DFT results

With HSE12s, we obtain for Pd2CoCuIn8 [I4/mmm] (remark: doubtful) a PdCoIn4–PdCuIn4 mixing energy (P4/mmm endmembers as reference) of -10.71 meV atom⁻¹.